First-principles data

[r2SCAN] NiCu2Si(111) [F-43m, No. 216], non-spin-polarized: surface energy σ = 1.60 J/m^2
[r2SCAN] Ga4Re12W13(111) [I-43m, No. 217]: surface energy σ = 2.94 J/m^2
[r2SCAN] VAl23Te13S23(010) [P1, No. 1]: surface energy σ = 0.46 J/m^2
[r²SCAN+rVV10] ordered GaTe0.75S0.25(01-15) [R3m, No. 160]: surface energy σ = 0.47 J/m^2
[r2SCAN] Y2RuIr3 [R-3m], (10-11) surface: surface energy σ = 2.13 J/m^2
[r2SCAN] ErOF(11-1) [P2_1/c, No. 14]: surface energy σ = 0.94 J/m^2
[r2SCAN] TiZr4Ge3(211) [I4/mcm, No. 140]: surface energy σ = 1.84 J/m^2
[r²SCAN+rVV10] ordered Mg0.8Cd0.2S(101) [C2/m, No. 12]: surface energy σ = 0.60 J/m^2
[r2SCAN] Pd7Fe2(001) [Fmmm, No. 69]: surface energy σ = 1.76 J/m^2
[r2SCAN] K4P2O6·4H2O(010) [Cc, No. 9] (remark: perhaps lowered by a distortion): surface energy σ = 0.37 J/m^2
[r2SCAN] Sc2Co3Ga [P-3m1], (11-20) surface: surface energy σ = 1.78 J/m^2
[r2SCAN] CoTiGe(110) [F-43m, No. 216]: surface energy σ = 1.83 J/m^2
[r2SCAN] CaWN2 [P63/mmc], (10-11) surface: surface energy σ = 2.29 J/m^2
[r2SCAN] Hf5Te3(11-21) [P6_3/mcm, No. 193]: surface energy σ = 0.25 J/m^2
[r2SCAN] Zn2IrBa(010) [Cmcm, No. 63]: surface energy σ = 0.59 J/m^2
[r2SCAN] Sn8In7Sc5(201) [P4/m, No. 83]: surface energy σ = 0.53 J/m^2
[r2SCAN] MnMoNbZr3Ge3(001) [Immm, No. 71]: surface energy σ = 1.65 J/m^2
[r²SCAN+rVV10] GeSeS(100) [P2_1/c, No. 14]: surface energy σ = 0.13 J/m^2
[r²SCAN+rVV10] BeLi2SiO4(112) [I-42m, No. 121]: surface energy σ = 1.40 J/m^2
[r2SCAN] AlCu2Ca2(110) [Immm, No. 71]: surface energy σ = 0.78 J/m^2
[r²SCAN+D4] Nb2S(20-23) [P6_3/mmc, No. 194] (remark: perhaps lowered by a distortion): surface energy σ = 1.71 J/m^2
[r²SCAN+rVV10] Ti16N17(-132) [P-1, No. 2]: surface energy σ = 1.80 J/m^2
[r2SCAN] Cu2NiTh(10-17) [R-3m, No. 166], non-spin-polarized: surface energy σ = 1.47 J/m^2
[r2SCAN] Pd5Ni(010) [Cmmm, No. 65]: surface energy σ = 1.67 J/m^2
[r2SCAN] AuNa2KO2(110) [Pnnm, No. 58]: surface energy σ = 0.51 J/m^2
[r2SCAN] Mn2Cr2SiB4(121) [Immm, No. 71]: surface energy σ = 2.21 J/m^2
[r2SCAN] Hf5Mg2O12(111) [P1, No. 1]: surface energy σ = 1.20 J/m^2
[r2SCAN] Bi3SeBr7(10-12) [P3m1, No. 156]: surface energy σ = 0.13 J/m^2
[r2SCAN] LuHf2ON3 [Cmcm], (001) surface (remark: may be polar): surface energy σ = 1.81 J/m^2
[r²SCAN+rVV10] Rh2Pd6ZnIn7 [Fd-3m], (331) surface: surface energy σ = 1.40 J/m^2
[r2SCAN] Bi3NiLa5(10-11) [P-62m, No. 189]: surface energy σ = 0.79 J/m^2
[r²SCAN+rVV10] CaSnSeS [R3m], (11-20) surface: surface energy σ = 0.69 J/m^2